Calculated properties

We ran DFT-PBEsol on CsRbTeSe (P3m1) and found that its bulk modulus is 13 GPa.
We ran HISS on Pb3CdSeTe3 (Amm2) and found that its bulk modulus is 29 GPa.
We ran BEEF-vdW on La2Al2SeS3 (No. 8) and found that its bulk modulus is 60 GPa.
When Nb2W5 (R-3m) is calculated with DFT-PBEsol, the bulk modulus is 282 GPa.